{"formula": "triclinic chromium tantalum rhenium oxide CrTa2Re2O15", "sg": "P-1", "xc": "r²SCAN+rVV10", "energy relative to competing phases [meV per atom]": 30}
{"formula": "hexagonal zirconium cadmium lead boride Zr5Cd4PbB8", "sg": "P-6m2", "xc": "r2SCAN", "energy relative to competing phases [meV per atom]": 47, "total density of states (TDOS) at EF [per eV per atom]": 0.26}
{"formula": "trigonal hafnium bismuth nitride Hf2Bi2N", "sg": "P-3m1", "xc": "r2SCAN", "remark": "with spin-orbit coupling", "energy relative to competing phases [meV per atom]": 58}
{"formula": "LiRuAl2", "sg": "P4/mmm", "xc": "r2SCAN", "energy relative to competing phases [meV per atom]": 46, "total density of states (TDOS) at EF [per eV per atom]": 0.23}
{"formula": "Ca3Zr5O13", "sg": "P-1", "xc": "r2SCAN", "energy relative to competing phases [meV per atom]": 80}
{"formula": "tetragonal cesium iridium germanide CsIr2Ge2", "sg": "I4/mmm", "xc": "r2SCAN", "energy relative to competing phases [meV per atom]": 22, "total density of states (TDOS) at EF [per eV per atom]": 0.54}
{"formula": "orthorhombic Ge1 Sc4 Si2 Te1", "sg": "Cmcm", "xc": "r²SCAN+rVV10", "energy relative to competing phases [meV per atom]": 59, "total density of states (TDOS) at EF [per eV per atom]": 0.49}
{"formula": "LiAlGeSiN4", "sg": "Pc", "xc": "r2SCAN", "energy relative to competing phases [meV per atom]": -6}